Compound	System	Theory	Remark	d(Ru–H) [angstrom]	Shortest Ru-Ru bond distance [angstrom]	Maximum bond distance r_max(Ru–Ru) [angstrom]	Surface–adsorbate Ru–Se bond length [angstrom]
Ru(0001) with one hcp-bound O atom per four top-layer Ru atoms (2×2 periodicity)	surface Ru atom (bonded to H and 9 Ru, and to Se of the adsorbate; 1.1 Å below the adsorbate-free surface's top heavy atom) beside reacted H2Se (split into HSe (on Ru) and H (on Ru)), adsorbed at an areal density of 0.99/nm²	r2SCAN+rVV10	other products may be lower	1.83	2.61	2.76	2.51